Nb in #229, substitutional Ga on the Nb site at the 1/2⟨111⟩ screw dislocation, b = 1/2⟨111⟩, line direction ⟨111⟩, defect spacing of 8.5 Å along the line
functional: GGA-PBEsol
distance from Ga to its nearest atom (at the core): 2.73 Å
Löwdin charge of Ga (at the core): -0.80 e
distance of its best site from the core's centre: 3.2 Å
excess Voronoi volume of its best site in the clean core: 0.8 %